Within PBE, Pt3PdGeSi3 in Pm, #6 is found to have a density of states within about 0.2 eV of the Fermi level of 0.243 states/eV per atom.
Ni3Sn2Bi2 in C2/m was studied in WC, where its density of states within about 0.2 eV of the Fermi level equals 0.482 states/eV per atom.
BaTaO3 in Pm-3m, #221 was studied in PBE, where its density of states within about 0.2 eV of the Fermi level equals 0.240 states/eV per atom.
AuAg7InBi in Pm, #6 was studied in vdW-DF-C09, where its density of states within about 0.2 eV of the Fermi level equals 0.280 states/eV per atom.